ε-bismuth trioxide (Pccn), [100] axis strained uniaxially by +2% / evGW0@PBEsol / calculated minimum direct band gap: 3.178 eV / median ħω of optical transitions: 6.990 eV; vs measured: unstrained Bi2O3 (β, tetragonal, P-421c): band gap 2.58 eV
Cd2ZnSSe2 (Cmc2_1), [100] axis strained uniaxially by -2.4% / HSE06 hybrid DFT / calculated minimum direct band gap: 1.915 eV / strain energy: 2.965 meV atom⁻¹ / uniaxial stress (tension positive): -1.447 GPa
C10H10O4S2 (P-1) / TPSSh / calculated minimum direct band gap: 3.914 eV
indium disilicate (P2_1/c) / HSE06 hybrid DFT / calculated minimum direct band gap: 4.730 eV
BaZnAsF (P4/nmm) / MS0 / calculated minimum direct band gap: 0.358 eV
Mg2Ti2Ir2InAl (P-4m2) / DFT-LDA / calculated minimum direct band gap: 0.967 eV
In2Al5P4As3 (R3m) / MN15 / calculated minimum direct band gap: 3.309 eV
ScWN3 (scandium tungsten nitride) (R3c) / DD-RSH-CAM / calculated minimum direct band gap: 2.351 eV
yttrium titanium tantalate (P-31c) / r2SCAN meta-GGA / calculated minimum direct band gap: 3.872 eV
Pb4MgSe2Te3 (I4mm) / HSE06 hybrid DFT / calculated minimum direct band gap: 0.895 eV
alpha-cesium lead trichloride, under uniaxial strain of +3% in the [110] direction, other dimensions fixed / GGA-PBEsol / calculated minimum direct band gap: 1.874 eV
C4H5NO4Te (P-1) / DD-RSH-CAM / calculated minimum direct band gap: 4.156 eV
MgCdZn2O4 (magnesium cadmium zinc oxide) (Pm), (010) plane strained biaxially by -1% / GGA-PBEsol / calculated minimum direct band gap: 0.802 eV
CsK5As2 (P3m1) / revPBE0 / calculated minimum direct band gap: 1.414 eV
RuO4 (C2/c), +2% biaxial strain in the (001) plane / r2SCANh / calculated minimum direct band gap: 3.372 eV
HfS2 (Fd-3m) / r2SCAN meta-GGA / calculated minimum direct band gap: 0.879 eV
gallium vanadate (Cmcm), [100] axis strained uniaxially by -0.75% / HSE06 hybrid DFT / calculated minimum direct band gap: 4.965 eV / strain energy: 0.463 meV atom⁻¹ / uniaxial stress (tension positive): -1.629 GPa
C2H4N2Te2 (P2_1/c) / GW (G0W0@HSE06) / calculated minimum direct band gap: 2.959 eV
Pb7Se3Te4 (R3m) / vdW-DF-C09 / calculated minimum direct band gap: 0.632 eV
C8H4Cr2O8P2 (Cmce) / r2SCAN0 / calculated minimum direct band gap: 4.086 eV
Na2AlH5 (P4/mmm) / GGA-PBEsol / calculated minimum direct band gap: 1.984 eV
In3Ga4P4As3 (R3m), (0001) plane strained biaxially by -4.5% / r2SCAN-L / calculated minimum direct band gap: 0.337 eV
sodium disulfide (Cmce) / PBE0 / calculated minimum direct band gap: 3.816 eV
barium fluoride (P4/nmm) / WC / calculated minimum direct band gap: 6.455 eV; vs measured: BaF2 (fluorite, Fm-3m): smallest direct gap 11.0 eV (single crystal, Γ15-Γ1 interband transition, above exciton peak, reflection spectra)